Simulation summary

rMS-RPBEl gives monoclinic TaV5N10 in Cm, no. 8 (remark: doubtful: it includes the strain energy of another functional's geometry) a ΔE_mix vs. Cmcm Ta3N5 and Cmcm V3N5 of 25.53 meV atom⁻¹. rMS-RPBEl gives orthorhombic Ta5VN10 in Amm2, no. 38 (remark: doubtful: it includes the strain energy of another functional's geometry) a ΔE_mix vs. Cmcm Ta3N5 and Cmcm V3N5 of 34.63 meV atom⁻¹. revTPSS gives orthorhombic Ta3V3N10 in Amm2, no. 38 (remark: doubtful: it includes the strain energy of another functional's geometry) a ΔE_mix vs. Cmcm Ta3N5 and Cmcm V3N5 of 32.10 meV atom⁻¹.